DFT results

We ran PBEsol on AgCu2GaO4 (space group I-42m) and found that its transverse wave speed c_T in a polycrystalline solid is 1.995 km s⁻¹ and its elastic-constant Debye temperature T_D is 297.8 K.